Relaxed structures from a DFT study of B on Si's site next to Ge on Si's site in Si3N4 (P63/m)

They can include metastable forms, forms that only their symmetry keeps from distorting, and reference structures, such as a clean host or a free molecule. Many lattices were held, and may come from another functional. Learned potentials proposed many of the starting structures, and made any amorphous part.

A supercell with the defect (1 B, 1 Ge, 96 N and 70 Si atoms, net moment 1 μB), relaxed in HSE06:
168
Lattice="0 -13.173 0 11.4082 -6.5865 0 -3.8027 6.5865 11.6245" pbc="T T T"
N 8.646 -15.356 0.724
B 5.511 -14.619 0.724
Ge 2.466 -14.28 0.722
Si 10.034 -14.333 0.724
N 5.208 -13.064 0.724
N 1.385 -11.193 0.725
N 8.992 -11.2 0.724
Si -0.208 -10.499 0.725
Si 7.401 -10.506 0.724
N 0.01 -8.783 0.729
N 7.615 -8.788 0.722
N 4.829 -8.747 0.733
Si 1.602 -8.116 0.734
Si 9.203 -8.103 0.719
Si 6.241 -7.742 0.73
N 1.424 -6.386 0.73
N 9.014 -6.375 0.723
N 5.194 -4.689 0.728
Si 3.647 -3.977 0.728
N 1.011 -2.216 0.72
N 4.002 -2.204 0.723
Si 7.773 -15.815 2.143
N 6.204 -15.085 2.061
Si 5.191 -12.06 2.145
N 10.4 -17.59 2.181
N 10.007 -13.379 2.173
Si 9.82 -11.657 2.176
Si 2.224 -11.605 2.192
N 3.827 -10.976 2.166
N 6.59 -11.014 2.168
Si 4.029 -9.261 2.186
N 2.433 -8.567 2.192
N 10.038 -8.553 2.176
N 6.22 -6.801 2.191
Si 1.385 -5.436 2.18
Si 8.986 -5.421 2.178
Si 6.035 -5.08 2.187
N 0.006 -4.398 2.185
N 2.795 -4.406 2.167
N 7.606 -4.375 2.178
Si 0.209 -2.683 2.181
N 2.389 -13.323 2.254
Si 5.404 -14.68 3.542
N 3.795 -2.192 3.532
N 8.598 -15.335 3.607
Si 10.012 -14.329 3.62
N 5.208 -12.965 3.623
N 1.381 -11.171 3.645
N 8.983 -11.205 3.626
Si -0.214 -10.491 3.636
Si 7.393 -10.508 3.622
N -0.009 -8.776 3.641
N 4.822 -8.758 3.646
N 7.61 -8.791 3.632
Si 1.591 -8.111 3.646
Si 9.198 -8.106 3.63
Si 6.232 -7.749 3.642
N 1.426 -6.381 3.634
N 9.014 -6.378 3.632
N 5.18 -4.622 3.63
Si 3.6 -3.916 3.624
N 1.019 -2.18 3.636
Si 2.41 -1.146 3.652
N 6.209 -1.976 5.032
Si 5.184 -12.019 5.071
Si 2.212 -11.646 5.092
N 3.803 -10.976 5.086
N 6.587 -10.999 5.078
Si 4.009 -9.259 5.098
N 2.42 -8.558 5.109
N -1.412 -6.793 5.074
N 6.198 -6.795 5.093
Si 1.385 -5.434 5.089
Si 8.985 -5.43 5.087
Si -1.591 -5.068 5.079
Si 6.015 -5.07 5.087
N 0.002 -4.394 5.088
N 2.787 -4.404 5.078
N 7.603 -4.391 5.082
Si 0.208 -2.677 5.09
Si 7.799 -2.672 5.058
N -1.375 -1.969 5.086
N 2.39 -0.203 5.099
N -1.02 2.179 5.09
N 8.61 -15.346 6.515
N 5.213 -12.967 6.526
N 1.372 -11.204 6.546
N 8.98 -11.201 6.53
Si -0.212 -10.498 6.545
Si 7.393 -10.498 6.531
N 7.603 -8.781 6.539
Si 9.195 -8.106 6.54
Si -1.392 -7.743 6.522
Si 6.219 -7.743 6.547
N 1.416 -6.38 6.546
N 9.021 -6.378 6.543
N 5.176 -4.618 6.538
Si 3.592 -3.913 6.537
N 1.016 -2.177 6.543
N 3.799 -2.196 6.507
Si 5.392 -1.519 6.501
Si 2.418 -1.156 6.545
N -0.007 -8.781 6.568
N 4.808 -8.756 6.556
Si 1.588 -8.106 6.573
Si 5.183 -12.019 7.982
N 3.801 -10.978 7.991
N 6.586 -10.997 7.986
Si 3.998 -9.258 8.013
N 2.405 -8.564 8.041
N -1.415 -6.791 7.97
N 6.194 -6.793 7.997
Si 1.382 -5.432 8.001
Si -1.59 -5.06 7.982
Si 6.013 -5.069 7.992
N 0.001 -4.391 7.994
N 2.785 -4.411 7.991
N 7.606 -4.393 7.988
Si 0.21 -2.675 7.997
Si 7.808 -2.676 7.972
N -1.376 -1.969 7.994
N 6.224 -1.969 7.965
N 2.397 -0.208 7.995
Si -2.42 1.156 7.997
Si 2.213 1.518 7.995
N -1.018 2.185 8.004
Si 7.392 -10.491 9.438
N 7.598 -8.776 9.446
Si -1.396 -7.732 9.417
N 1.406 -6.378 9.45
N -2.42 -4.584 9.43
N 5.18 -4.619 9.445
Si 3.591 -3.922 9.449
N 1.023 -2.174 9.447
N 3.807 -2.205 9.433
Si -2.212 -1.524 9.45
Si 5.395 -1.52 9.428
Si 2.431 -1.162 9.444
N 5.211 0.207 9.438
N -2.788 4.409 9.427
N -0.009 -8.777 9.545
N 4.795 -8.748 9.465
Si 1.602 -8.093 9.531
Si 6.21 -7.742 9.452
N -2.378 0.206 9.451
N 1.377 1.965 9.452
Si -0.203 2.67 9.457
N -1.415 -6.735 10.816
Si 5.183 -12.008 10.892
N 3.804 -10.962 10.895
N 6.597 -11.003 10.893
Si 3.971 -9.228 10.929
N 6.204 -6.792 10.9
Si 1.389 -5.474 10.927
Si 6.017 -5.071 10.896
Si -1.58 -5.018 10.883
N 0.024 -4.39 10.914
N 2.788 -4.427 10.903
N 7.611 -4.397 10.89
Si 0.228 -2.675 10.905
Si 7.813 -2.682 10.884
N -1.368 -1.98 10.901
N 6.234 -1.967 10.884
N 2.418 -0.215 10.894
Si -2.418 1.151 10.905
Si 2.233 1.507 10.894
N -1.008 2.181 10.914
N 2.402 -8.498 11.012
